When HfTi3CN2 (Imm2, No. 44) is calculated with r2SCAN meta-GGA, the density of states within about 0.2 eV of the Fermi level is 0.646 states/eV per atom.